Calculated properties

WC run on delta-vanadyl phosphate, ε_[001] = +1%, uniaxial finished: conduction-band effective mass = 2.64 m_0
HSE06 run on Li2ZnSiTe4 (I-42m, tetragonal) (remark: doubtful: it includes the strain energy of another functional's geometry) finished: ΔE_f = -0.62 eV atom⁻¹